Simulation summary

Q: What does r2SCAN+D3(BJ) give for Ti₃Te₂ [I4/mmm]?
A: The cell volume per atom is 21.6 Å³ per atom.

Task: estimate the PBEsol result for Ti3Si2 [P4/mbm].
Answer: cell volume per atom 14.9 Å³ per atom